amorphous In-Ga oxide (In:Ga = 1:5), O atom (bonded to 1 In and 2 Ga; 3.17 Å from the defect) at an O vacancy (charge +2; the missing O was bonded to 3 Ga; nearest metals Ga at 2.2 Å, Ga at 2.6 Å, Ga at 2.9 Å, Ga at 3.1 Å and Ga at 3.1 Å)
functional: r²SCAN
remark: such values missed their lab check; a learned potential made the glass
oxygen-17 quadrupolar coupling C_Q: 6.14 MHz
η (EFG): 0.48

In-Ga-Zn oxide (amorphous, 2:3:1 metal atomic ratio), O atom (bonded to 4 In; 2.75 Å from the defect) at an O vacancy holding one H (charge +1; as H on metal; the missing O was bonded to 1 In and 2 Ga; nearest metals Ga at 1.6 Å, In at 2.5 Å, Ga at 2.8 Å, Ga at 2.8 Å and In at 3.2 Å)
functional: LAK on r²SCAN geometries
remark: such values missed their lab check; a learned potential made the glass; includes a lasting rearrangement of the glass
oxygen-17 quadrupolar coupling C_Q: 1.39 MHz

amorphous In-Ga oxide (In:Ga = 1:2), O atom (bonded to 3 Ga; 2.99 Å from the defect) at interstitial H (charge +1; as a hydroxyl; nearest metals Ga at 2.3 Å, In at 2.7 Å, Ga at 3.1 Å, In at 3.3 Å and Ga at 3.3 Å)
functional: LAK on r²SCAN geometries
remark: such values missed their lab check; a learned potential made the glass
oxygen-17 quadrupolar coupling C_Q: 5.21 MHz

amorphous In-Zn oxide (In:Zn = 1:2), O atom (bonded to 2 In and 2 Zn; to 2 In and 3 Zn without the defect; 2.59 Å from the defect) at an O vacancy (charge +2; the missing O was bonded to 1 In and 3 Zn; nearest metals Zn at 2.1 Å, Zn at 2.3 Å, In at 2.6 Å, Zn at 2.9 Å and Zn at 2.9 Å)
functional: LAK on r²SCAN geometries
remark: such values missed their lab check; a learned potential made the glass
oxygen-17 quadrupolar coupling C_Q: -2.86 MHz

amorphous Ga-Zn-O with Ga:Zn = 1:2, O atom (bonded to 1 Ga and 3 Zn; 1.85 Å from the defect) at interstitial H (charge +1; as a hydroxyl; nearest metals Ga at 2.4 Å, Zn at 2.5 Å, Zn at 2.5 Å, Zn at 2.7 Å and Zn at 2.7 Å)
functional: LAK on r²SCAN geometries
remark: such values missed their lab check; a learned potential made the glass; includes a lasting rearrangement of the glass; the sign means little, as η is near 1
oxygen-17 quadrupolar coupling C_Q: -2.91 MHz

amorphous Ga-Zn oxide (Ga:Zn = 2:1), O atom (bonded to 3 Ga; 2.78 Å from the defect) at interstitial H (charge -1; as H on metal; nearest metals Zn at 1.7 Å, Ga at 1.7 Å, Ga at 2.8 Å, Ga at 3.0 Å and Ga at 3.4 Å)
functional: r²SCAN
remark: such values missed their lab check; a learned potential made the glass; usually not the lowest form at this charge
oxygen-17 quadrupolar coupling C_Q: 5.98 MHz
η (EFG): 0.20

amorphous In-Ga-Zn oxide (In:Ga:Zn = 2:1:3), O atom (bonded to 3 Zn; 3.04 Å from the defect) at interstitial H (charge -1; as a hydroxyl; nearest metals Zn at 2.1 Å, Zn at 2.3 Å, Zn at 2.4 Å, In at 2.5 Å and In at 2.7 Å)
functional: LAK on r²SCAN geometries
remark: such values missed their lab check; a learned potential made the glass; the structure isn't a minimum in HSE06; metals trap two of the electrons, and in HSE06 such forms are almost never as stable as charge +1; includes a lasting rearrangement of the glass
oxygen-17 quadrupolar coupling C_Q: 4.44 MHz

In-Ga-Zn oxide (amorphous, 1:4:1 metal atomic ratio), O atom (bonded to 3 Ga; 3.81 Å from the defect) at interstitial H (charge +1; as a hydroxyl; nearest metals Zn at 2.4 Å, Ga at 2.5 Å, Ga at 2.5 Å, In at 2.7 Å and In at 2.8 Å)
functional: LAK on r²SCAN geometries
remark: such values missed their lab check; a learned potential made the glass
oxygen-17 quadrupolar coupling C_Q: -3.97 MHz